Relaxed structures from a DFT study of interstitial Au at the Frank partial of interstitial type in Si (Fd-3m)

They can include metastable forms and reference structures, such as a clean host or a free molecule. Learned potentials proposed many of the starting structures, and made any amorphous part.

The defect in the dipole's cell (AuSi624, charge +1), relaxed in r2SCAN:
625
Lattice="20.0514 -20.3168 -0.0005 20.2121 20.3168 -0.0013 0 0 15.3992" pbc="T T T"
Si 25.353 -12.406 0.018
Si 18.649 -9.756 0.018
Si 14.116 -9.161 0.004
Si 20.898 -9.01 0.038
Si 14.134 -6.77 0.043
Si 25.552 6.806 0.041
Si 18.797 9.019 0.038
Si 25.574 9.195 0.003
Si 21.043 9.773 0.018
Si 14.342 12.388 0.013
Si 25.364 -10.066 0.055
Si 27.648 -9.546 0.098
Si 27.646 -7.168 0.106
Si 20.922 -6.658 0.077
Si 29.936 -6.694 0.065
Si 23.201 -5.972 0.096
Si 16.369 -5.899 0.068
Si 29.96 -4.342 0.06
Si 23.238 -3.591 0.136
Si 16.381 -3.52 0.118
Si 25.523 -2.873 0.15
Si 11.798 -2.814 0.121
Si 18.659 -2.739 0.128
Si 21.029 2.753 0.129
Si 27.863 2.914 0.093
Si 23.304 3.541 0.117
Si 16.448 3.6 0.14
Si 23.321 5.922 0.067
Si 16.493 5.975 0.099
Si 9.776 6.551 0.13
Si 18.77 6.669 0.079
Si 12.044 7.121 0.114
Si 12.045 9.496 0.09
Si 14.324 10.044 0.055
Si 18.706 -0.367 0.193
Si 20.979 0.381 0.192
Si 14.164 2.886 0.166
Si 9.756 4.156 0.176
Si 25.496 -0.442 0.277
Si 27.719 0.436 0.345
Si 14.173 0.467 0.28
Si 11.913 -0.299 0.426
Si 31.468 1.431 1.394
Si 8.298 -1.34 1.472
Si 6.011 -1.136 1.597
Si 33.74 -1.094 1.622
Si 33.736 1.168 1.567
Si 35.844 -1.946 1.739
Si 5.955 1.124 1.655
Si 3.845 1.954 1.738
Si 37.822 1.983 1.73
Si 22.084 18.35 1.733
Si 19.753 -19.147 1.75
Si 17.561 -15.993 1.836
Si 6.384 -4.764 1.842
Si 8.503 -3.634 1.841
Si 31.188 3.702 1.836
Si 33.314 4.803 1.837
Si 22.129 16.009 1.836
Si 19.937 19.159 1.751
Si 24.117 -16.064 1.869
Si 19.755 -15.204 1.855
Si 26.439 -13.26 1.943
Si 13.084 -13.191 1.868
Si 19.751 -12.874 1.898
Si 15.268 -12.223 1.888
Si 21.985 -12.151 1.919
Si 15.274 -9.867 1.926
Si 10.808 -9.568 1.893
Si 17.503 -9.015 1.947
Si 10.855 -7.19 1.889
Si 33.34 -4.747 1.882
Si 35.631 -4.248 1.862
Si 6.361 4.733 1.898
Si 28.835 7.227 1.89
Si 22.191 9.036 1.946
Si 28.884 9.604 1.893
Si 24.417 9.899 1.925
Si 17.707 12.151 1.917
Si 24.428 12.254 1.887
Si 19.939 12.884 1.897
Si 13.259 13.241 1.94
Si 26.612 13.228 1.867
Si 19.936 15.215 1.854
Si 28.739 -10.456 2.027
Si 22.003 -9.818 1.96
Si 24.277 -9.202 1.983
Si 31.018 -7.551 2.014
Si 24.293 -6.843 2.017
Si 17.519 -6.655 1.988
Si 26.57 -6.233 2.038
Si 12.977 -6.03 1.972
Si 19.782 -5.881 2.006
Si 28.884 -3.662 2.042
Si 12.966 -3.595 2.036
Si 19.812 -3.517 2.049
Si 19.877 3.531 2.05
Si 26.707 3.648 2.037
Si 19.911 5.894 2.007
Si 26.707 6.078 1.973
Si 13.109 6.193 2.045
Si 22.171 6.675 1.989
Si 15.387 6.82 2.021
Si 8.692 7.483 2.04
Si 15.411 9.183 1.983
Si 17.684 9.815 1.96
Si 10.963 10.399 2.021
Si 26.558 -3.82 2.075
Si 22.099 -2.783 2.066
Si 15.227 -2.739 2.05
Si 22.117 -0.406 2.126
Si 17.566 0.42 2.125
Si 17.591 2.796 2.068
Si 24.456 2.766 2.053
Si 10.79 3.15 2.136
Si 13.07 3.789 2.082
Si 15.302 -0.344 2.177
Si 24.378 0.37 2.182
Si 10.877 0.713 2.425
Si 28.759 -0.087 2.452
Au 30.24 -1.917 2.874
Si 8.826 -0.072 3.335
Si 30.906 0.44 3.368
Si 5.034 -1.926 3.544
Si 34.667 1.952 3.54
Si 32.604 -1.552 3.579
Si 2.879 -1.158 3.647
Si 36.818 1.176 3.645
Si 7.154 1.593 3.574
Si 20.763 -18.343 3.679
Si 36.836 -1.138 3.664
Si 2.848 1.154 3.663
Si 18.923 18.354 3.68
Si 20.831 -16.001 3.775
Si 23.047 -15.266 3.797
Si 16.468 -15.223 3.768
Si 23.075 -12.954 3.841
Si 16.431 -12.901 3.81
Si 18.645 -12.097 3.827
Si 11.954 -10.224 3.819
Si 9.707 -6.538 3.804
Si 5.181 -4.214 3.757
Si 9.726 -4.149 3.789
Si 32.274 -3.897 3.814
Si 7.444 3.877 3.82
Si 29.965 4.188 3.804
Si 34.508 4.242 3.756
Si 29.983 6.577 3.808
Si 32.124 7.729 3.799
Si 27.737 10.259 3.819
Si 21.05 12.113 3.825
Si 27.783 12.621 3.796
Si 23.261 12.925 3.808
Si 16.617 12.954 3.839
Si 23.224 15.245 3.766
Si 16.644 15.268 3.793
Si 18.859 16.012 3.773
Si 25.355 -12.403 3.87
Si 25.367 -10.062 3.907
Si 18.649 -9.756 3.869
Si 14.117 -9.161 3.855
Si 20.898 -9.01 3.889
Si 14.134 -6.77 3.893
Si 20.922 -6.658 3.928
Si 23.203 -5.972 3.947
Si 16.369 -5.899 3.917
Si 23.321 5.922 3.919
Si 16.493 5.975 3.949
Si 18.77 6.668 3.929
Si 25.55 6.808 3.897
Si 18.797 9.019 3.888
Si 25.574 9.196 3.855
Si 21.043 9.773 3.868
Si 14.324 10.045 3.907
Si 14.342 12.389 3.868
Si 27.652 -9.541 3.95
Si 27.648 -7.159 3.965
Si 29.946 -6.709 3.994
Si 23.243 -3.591 3.986
Si 16.381 -3.52 3.968
Si 25.531 -2.875 4.027
Si 11.799 -2.814 3.971
Si 18.659 -2.738 3.978
Si 18.705 -0.367 4.042
Si 20.978 0.381 4.044
Si 21.028 2.753 3.98
Si 14.164 2.886 4.017
Si 27.849 2.933 4.012
Si 23.302 3.542 3.973
Si 16.448 3.6 3.99
Si 9.756 4.156 4.026
Si 9.777 6.551 3.981
Si 12.043 7.122 3.967
Si 12.045 9.499 3.951
Si 29.941 -4.348 4.059
Si 25.489 -0.446 4.144
Si 14.173 0.467 4.13
Si 11.913 -0.299 4.276
Si 27.684 0.459 4.385
Si 8.298 -1.34 5.322
Si 6.011 -1.136 5.446
Si 31.47 1.452 5.427
Si 5.955 1.125 5.504
Si 33.736 1.167 5.47
Si 19.752 -19.146 5.599
Si 35.835 -1.947 5.587
Si 33.724 -1.098 5.557
Si 3.846 1.954 5.588
Si 37.82 1.985 5.583
Si 22.085 18.351 5.581
Si 19.938 19.16 5.599
Si 24.117 -16.063 5.719
Si 17.562 -15.991 5.687
Si 19.757 -15.202 5.704
Si 13.088 -13.182 5.722
Si 19.754 -12.871 5.748
Si 15.271 -12.219 5.74
Si 10.808 -9.568 5.744
Si 10.855 -7.19 5.739
Si 6.384 -4.764 5.691
Si 35.63 -4.249 5.717
Si 8.503 -3.634 5.691
Si 31.197 3.733 5.72
Si 6.361 4.734 5.748
Si 33.326 4.815 5.698
Si 28.834 7.23 5.745
Si 28.884 9.606 5.744
Si 24.428 12.254 5.738
Si 19.939 12.884 5.746
Si 26.612 13.228 5.717
Si 19.935 15.215 5.702
Si 22.128 16.011 5.684
Si 26.44 -13.259 5.794
Si 21.989 -12.145 5.769
Si 15.276 -9.865 5.777
Si 22.009 -9.81 5.81
Si 24.285 -9.187 5.834
Si 17.504 -9.014 5.797
Si 17.519 -6.654 5.838
Si 12.977 -6.03 5.822
Si 33.338 -4.74 5.765
Si 26.7 6.095 5.839
Si 22.171 6.675 5.84
Si 22.191 9.036 5.797
Si 15.411 9.183 5.835
Si 17.684 9.816 5.81
Si 24.417 9.899 5.778
Si 17.707 12.152 5.767
Si 13.258 13.246 5.793
Si 28.741 -10.454 5.881
Si 31.022 -7.56 5.915
Si 24.306 -6.823 5.868
Si 26.588 -6.212 5.894
Si 19.782 -5.881 5.857
Si 26.615 -3.802 5.934
Si 12.966 -3.595 5.886
Si 19.812 -3.518 5.898
Si 22.098 -2.785 5.917
Si 15.227 -2.739 5.9
Si 17.591 2.796 5.918
Si 24.451 2.762 5.908
Si 19.877 3.531 5.901
Si 26.69 3.675 5.924
Si 13.07 3.789 5.932
Si 19.911 5.894 5.858
Si 13.109 6.194 5.897
Si 15.387 6.82 5.871
Si 8.693 7.485 5.891
Si 10.966 10.393 5.892
Si 28.892 -3.174 5.962
Si 22.108 -0.408 5.981
Si 15.302 -0.346 6.027
Si 17.567 0.42 5.975
Si 24.366 0.361 6.042
Si 10.79 3.15 5.986
Si 28.814 -0.696 6.264
Si 10.877 0.713 6.275
Si 8.826 -0.072 7.184
Si 30.852 0.097 7.194
Si 5.033 -1.925 7.393
Si 7.156 1.593 7.423
Si 34.691 1.955 7.417
Si 20.762 -18.342 7.529
Si 32.511 -1.583 7.455
Si 2.878 -1.157 7.496
Si 36.84 -1.142 7.512
Si 2.847 1.155 7.513
Si 36.834 1.172 7.506
Si 18.926 18.353 7.527
Si 20.832 -16 7.625
Si 23.049 -15.263 7.647
Si 16.474 -15.22 7.621
Si 5.18 -4.213 7.606
Si 9.726 -4.148 7.639
Si 34.518 4.243 7.613
Si 27.783 12.622 7.647
Si 23.224 15.247 7.615
Si 16.646 15.27 7.648
Si 18.861 16.011 7.624
Si 23.078 -12.95 7.691
Si 16.434 -12.899 7.662
Si 25.358 -12.396 7.719
Si 18.647 -12.096 7.678
Si 11.954 -10.224 7.671
Si 18.65 -9.756 7.719
Si 14.116 -9.161 7.706
Si 20.899 -9.009 7.739
Si 14.133 -6.77 7.744
Si 9.706 -6.537 7.654
Si 32.242 -3.874 7.673
Si 7.444 3.877 7.669
Si 29.954 4.198 7.66
Si 29.98 6.583 7.664
Si 32.122 7.731 7.651
Si 18.797 9.019 7.737
Si 25.571 9.202 7.711
Si 21.043 9.774 7.717
Si 27.736 10.26 7.67
Si 21.05 12.114 7.674
Si 14.343 12.392 7.72
Si 23.26 12.927 7.657
Si 16.618 12.955 7.69
Si 25.372 -10.053 7.757
Si 27.657 -9.529 7.8
Si 27.653 -7.146 7.815
Si 20.922 -6.659 7.778
Si 29.918 -6.571 7.819
Si 23.202 -5.972 7.797
Si 16.369 -5.899 7.767
Si 23.241 -3.595 7.838
Si 16.381 -3.521 7.818
Si 11.798 -2.814 7.82
Si 18.658 -2.739 7.828
Si 21.026 2.752 7.832
Si 27.889 2.846 7.822
Si 23.3 3.54 7.826
Si 16.448 3.599 7.839
Si 23.319 5.921 7.771
Si 16.493 5.974 7.798
Si 9.777 6.552 7.831
Si 18.77 6.668 7.778
Si 25.546 6.816 7.758
Si 12.045 7.119 7.823
Si 12.046 9.495 7.81
Si 14.324 10.047 7.757
Si 29.931 -4.166 7.863
Si 25.526 -2.885 7.868
Si 18.703 -0.368 7.895
Si 20.974 0.38 7.898
Si 14.164 2.884 7.865
Si 9.757 4.156 7.876
Si 25.513 -0.461 7.982
Si 14.173 0.465 7.979
Si 11.912 -0.3 8.125
Si 27.774 0.309 8.126
Si 8.297 -1.34 9.171
Si 31.388 1.365 9.182
Si 6.01 -1.136 9.296
Si 33.677 1.154 9.296
Si 35.843 -1.946 9.437
Si 33.736 -1.108 9.367
Si 5.956 1.125 9.353
Si 3.848 1.956 9.436
Si 37.829 1.983 9.44
Si 22.085 18.35 9.43
Si 19.938 19.159 9.448
Si 19.759 -19.147 9.454
Si 17.566 -15.992 9.539
Si 6.384 -4.762 9.541
Si 8.503 -3.633 9.54
Si 31.188 3.663 9.548
Si 33.309 4.79 9.544
Si 22.13 16.01 9.535
Si 24.118 -16.062 9.568
Si 19.759 -15.201 9.555
Si 26.442 -13.255 9.643
Si 13.081 -13.2 9.571
Si 19.756 -12.87 9.598
Si 15.265 -12.227 9.59
Si 21.99 -12.144 9.619
Si 15.273 -9.871 9.627
Si 10.807 -9.567 9.594
Si 17.502 -9.017 9.647
Si 10.854 -7.19 9.589
Si 33.33 -4.735 9.597
Si 35.625 -4.247 9.566
Si 6.362 4.737 9.597
Si 28.831 7.23 9.596
Si 22.189 9.038 9.646
Si 28.883 9.606 9.596
Si 24.412 9.907 9.627
Si 17.71 12.151 9.616
Si 24.426 12.26 9.588
Si 19.941 12.884 9.596
Si 26.611 13.231 9.566
Si 13.252 13.254 9.64
Si 19.938 15.215 9.553
Si 28.741 -10.448 9.728
Si 22.011 -9.809 9.66
Si 24.286 -9.184 9.683
Si 31.002 -7.502 9.729
Si 24.307 -6.821 9.718
Si 17.518 -6.656 9.688
Si 26.588 -6.204 9.742
Si 12.977 -6.03 9.672
Si 19.781 -5.882 9.706
Si 12.966 -3.595 9.736
Si 19.81 -3.519 9.748
Si 15.226 -2.74 9.75
Si 26.722 3.619 9.74
Si 19.909 5.895 9.707
Si 26.712 6.061 9.674
Si 13.112 6.184 9.745
Si 22.168 6.676 9.689
Si 15.388 6.819 9.72
Si 8.695 7.489 9.74
Si 15.413 9.182 9.683
Si 17.686 9.815 9.659
Si 10.956 10.432 9.724
Si 26.622 -3.795 9.78
Si 28.9 -3.149 9.826
Si 22.098 -2.787 9.766
Si 22.121 -0.41 9.826
Si 17.563 0.419 9.825
Si 17.589 2.795 9.768
Si 24.463 2.754 9.752
Si 10.79 3.148 9.835
Si 19.873 3.531 9.75
Si 13.071 3.783 9.781
Si 15.3 -0.346 9.878
Si 24.388 0.356 9.88
Si 28.814 -0.706 10.13
Si 10.876 0.712 10.125
Si 8.825 -0.072 11.035
Si 30.864 0.085 11.039
Si 5.033 -1.926 11.243
Si 34.654 1.941 11.244
Si 32.533 -1.585 11.282
Si 2.878 -1.158 11.346
Si 36.81 1.171 11.345
Si 7.154 1.593 11.273
Si 20.774 -18.341 11.378
Si 36.842 -1.143 11.362
Si 2.856 1.154 11.362
Si 18.928 18.353 11.378
Si 20.835 -16 11.475
Si 23.05 -15.263 11.497
Si 16.468 -15.226 11.468
Si 16.431 -12.904 11.51
Si 23.079 -12.95 11.541
Si 18.644 -12.098 11.526
Si 11.954 -10.226 11.519
Si 9.706 -6.536 11.504
Si 5.181 -4.213 11.457
Si 9.726 -4.147 11.489
Si 32.248 -3.874 11.517
Si 7.444 3.877 11.518
Si 29.962 4.177 11.494
Si 34.512 4.231 11.458
Si 29.985 6.568 11.505
Si 32.121 7.727 11.497
Si 25.572 9.198 11.55
Si 27.734 10.264 11.517
Si 21.05 12.114 11.525
Si 27.781 12.625 11.496
Si 23.26 12.928 11.509
Si 16.618 12.954 11.535
Si 23.225 15.247 11.466
Si 16.647 15.268 11.491
Si 18.861 16.011 11.472
Si 25.358 -12.396 11.569
Si 25.372 -10.053 11.606
Si 18.648 -9.758 11.568
Si 27.658 -9.528 11.648
Si 14.116 -9.162 11.554
Si 20.897 -9.011 11.588
Si 14.133 -6.771 11.593
Si 20.921 -6.66 11.627
Si 23.2 -5.973 11.646
Si 16.368 -5.9 11.617
Si 23.32 5.92 11.616
Si 16.493 5.975 11.649
Si 18.769 6.669 11.629
Si 25.548 6.81 11.586
Si 18.797 9.019 11.588
Si 12.046 9.493 11.633
Si 21.043 9.774 11.568
Si 14.324 10.046 11.603
Si 14.342 12.39 11.561
Si 27.654 -7.146 11.661
Si 29.919 -6.57 11.667
Si 29.936 -4.164 11.712
Si 23.24 -3.596 11.687
Si 16.38 -3.521 11.668
Si 25.525 -2.886 11.713
Si 11.798 -2.814 11.67
Si 18.657 -2.739 11.677
Si 18.705 -0.368 11.741
Si 20.978 0.379 11.74
Si 21.028 2.752 11.677
Si 27.891 2.838 11.675
Si 14.164 2.884 11.717
Si 23.302 3.539 11.665
Si 16.447 3.599 11.69
Si 9.756 4.156 11.725
Si 9.777 6.551 11.679
Si 12.044 7.118 11.659
Si 25.516 -0.462 11.833
Si 14.172 0.465 11.83
Si 11.912 -0.3 11.976
Si 27.776 0.308 11.984
Si 8.297 -1.34 13.022
Si 31.393 1.361 13.024
Si 6.009 -1.136 13.146
Si 33.681 1.145 13.146
Si 33.733 -1.119 13.211
Si 5.956 1.125 13.205
Si 19.76 -19.148 13.293
Si 35.843 -1.95 13.286
Si 3.848 1.954 13.289
Si 37.83 1.983 13.271
Si 22.085 18.35 13.282
Si 19.938 19.159 13.298
Si 24.117 -16.064 13.419
Si 17.564 -15.993 13.385
Si 19.758 -15.202 13.403
Si 13.08 -13.201 13.418
Si 19.754 -12.872 13.447
Si 15.264 -12.228 13.438
Si 10.808 -9.567 13.441
Si 10.855 -7.19 13.438
Si 6.384 -4.763 13.392
Si 33.338 -4.745 13.437
Si 35.63 -4.252 13.413
Si 8.503 -3.634 13.391
Si 31.19 3.66 13.393
Si 6.361 4.733 13.447
Si 33.308 4.79 13.389
Si 28.832 7.232 13.433
Si 28.883 9.607 13.439
Si 24.428 12.254 13.437
Si 19.939 12.884 13.446
Si 26.611 13.23 13.417
Si 19.937 15.215 13.401
Si 22.13 16.01 13.385
Si 26.44 -13.26 13.492
Si 21.988 -12.146 13.468
Si 15.272 -9.871 13.476
Si 22.008 -9.811 13.509
Si 24.284 -9.188 13.533
Si 17.501 -9.018 13.496
Si 31.021 -7.566 13.538
Si 17.518 -6.657 13.538
Si 12.977 -6.03 13.521
Si 26.705 6.082 13.511
Si 22.171 6.675 13.537
Si 22.191 9.036 13.496
Si 15.411 9.183 13.531
Si 17.684 9.816 13.509
Si 24.417 9.899 13.474
Si 17.706 12.151 13.465
Si 13.259 13.243 13.484
Si 28.739 -10.457 13.574
Si 24.304 -6.825 13.567
Si 26.585 -6.214 13.589
Si 19.78 -5.882 13.555
Si 26.615 -3.804 13.624
Si 12.966 -3.595 13.585
Si 19.809 -3.519 13.598
Si 22.095 -2.786 13.613
Si 15.227 -2.739 13.6
Si 17.592 2.796 13.617
Si 24.455 2.762 13.596
Si 19.877 3.531 13.599
Si 26.701 3.656 13.561
Si 13.069 3.789 13.631
Si 19.911 5.894 13.557
Si 13.109 6.193 13.592
Si 15.387 6.82 13.569
Si 8.692 7.483 13.588
Si 10.964 10.39 13.555
Si 28.892 -3.171 13.678
Si 22.113 -0.409 13.672
Si 15.303 -0.345 13.727
Si 17.567 0.42 13.674
Si 24.374 0.363 13.719
Si 10.79 3.149 13.685
Si 28.818 -0.709 13.996
Si 10.876 0.713 13.975
Si 8.826 -0.072 14.885
Si 30.869 0.078 14.878
Si 5.032 -1.925 15.094
Si 32.516 -1.605 15.12
Si 7.155 1.593 15.124
Si 34.696 1.957 15.064
Si 20.762 -18.344 15.227
Si 2.877 -1.158 15.198
Si 36.842 -1.143 15.208
Si 2.847 1.154 15.212
Si 36.837 1.171 15.185
Si 18.928 18.352 15.229
Si 20.83 -16.003 15.324
Si 23.046 -15.268 15.346
Si 16.471 -15.222 15.316
Si 5.18 -4.213 15.307
Si 9.726 -4.149 15.339
Si 29.959 4.201 15.33
Si 34.515 4.241 15.301
Si 29.98 6.585 15.349
Si 32.122 7.731 15.345
Si 27.783 12.621 15.346
Si 23.224 15.245 15.316
Si 16.649 15.268 15.341
Si 18.863 16.01 15.322
Si 23.073 -12.956 15.39
Si 16.433 -12.901 15.358
Si 18.646 -12.097 15.375
Si 11.954 -10.223 15.367
Si 9.706 -6.537 15.353
Si 32.249 -3.9 15.357
Si 7.444 3.877 15.369
Si 27.737 10.258 15.367
Si 21.05 12.113 15.375
Si 23.26 12.925 15.358
Si 16.617 12.954 15.388
